Calculated properties

| formula | space group | case | method | result | experiment |
|---|---|---|---|---|---|
| Ta6WMo | I4/mmm | - | EAM (force field) | softest optical mode frequency at q = 0 (negative if unstable) 94.57 cm-1 | - |
| Au2NiLa2 | C2/m | (010) facet, t_film = 6.0 Å | AM05 | electronic DOS in a window of about ±0.2 eV centered on the Fermi energy 0.826 states/eV per atom | - |
| Mo7Nb | R-3m | neutral molybdenum vacancy (site 3 of 3), 32-atom simulation cell | PBEsol | electronic DOS in a window of about ±0.4 eV centered on the Fermi energy 0.630 states/eV per atom | - |
| Nb | Cccm | (001) facet, t_film = 21.6 Å | PBEsol | surface formation energy 2.04 J/m^2 | Nb (Im-3m): mean surface energy 2.1 J/m² (high temperature, near melting point) |
| IrFeTi2 | P4/mmm | (110) facet, t_film = 8.4 Å | PET-OMat-S (machine-learned potential) | surface formation energy 2.04 J/m^2 | - |
| RuLiRbF6 | P312 | (11-20) facet, t_film = 7.9 Å | HSE06 | maximum site-projected spin moment 2.144 μB | - |
| Ti3CrRu4 | P4/mmm | - | HSE06 | electronic DOS in a window of about ±0.2 eV centered on the Fermi energy 0.252 states/eV per atom; spin polarization near the Fermi level 31.21 %; maximum site-projected spin moment 2.958 μB | - |
| AlSe | P63mc | isolated sheet, 4-layer stack | LDA | cleaving energy 0.13 J/m^2 | - |
| Ag3AsO4 | P-43n | copper replacing arsenic, site fraction 1/4 | r2SCAN+rVV10 | electronic DOS in a window of about ±0.4 eV centered on the Fermi energy 0.370 states/eV per atom; spin polarization near the Fermi level -50.32 %; total spin magnetic moment of the cell 3.996 μB; maximum site-projected spin moment 0.914 μB | - |
| PdRhLa2Ge4 | Amm2 | (110) facet, t_film = 4.6 Å | optB88-vdW | electronic DOS in a window of about ±0.2 eV centered on the Fermi energy 0.717 states/eV per atom | - |
| PtReHf2 | Cmmm | - | r2SCAN | electronic DOS in a window of about ±0.4 eV centered on the Fermi energy 0.461 states/eV per atom; modulus of rigidity (Hill average) 84.12 GPa; aggregate Young's modulus Y (VRH) 222.2 GPa; VRH Poisson's ratio 0.321; polycrystalline P-wave velocity 4.290 km s⁻¹; polycrystalline shear wave velocity 2.205 km s⁻¹ | - |
| AlGa3P4 | C2221 | - | r2SCAN | lattice parameter a 10.92 Å; lattice parameter b 10.92 Å; lattice parameter c 5.459 Å | - |